crystal	symmetry	method	formation energy from the elements [eV atom⁻¹]	experiment
HgMgO2	R-3m, rhombohedral	HSE06	-1.34	-
chalcopyrite CuGaTe2	I-42d	r2SCAN+rVV10	-0.32	formation enthalpy -168.2 kJ/mol
Ba2Bi3In2	C2/m, monoclinic	r2SCAN	-0.70	-
CaPtZn2	Cmcm, orthorhombic	r2SCAN	-0.66	-
In2LaPd2	P21/m, monoclinic	r2SCAN	-0.77	-
BFe6P	P21/m, monoclinic	r2SCAN	-0.17	-
AsNb3Te3	P63/m, hexagonal	r2SCAN	-0.64	-
Ba2GeSe2Te2	P21/m, monoclinic	r2SCAN+rVV10	-1.45	-
EuPaS4	I41/amd, tetragonal	r2SCAN	-1.88	-
Cd3Cu2O16P4	P1, triclinic	r2SCAN+U	-1.87	-
BNZr4	Imma, orthorhombic	r2SCAN	-0.91	-
N4Sc3Zr	Cmmm, orthorhombic	r2SCAN	-2.16	-
CdC6O2N10H8	P21/c, monoclinic	r2SCAN+rVV10	-0.21	-
LuO3Pr perovskite	-	r2SCAN	-3.71	-
CaIn3La2	P4/mmm, tetragonal	r2SCAN	-0.62	-
HgS2Ti	R-3m, rhombohedral	r2SCAN+rVV10	-1.11	-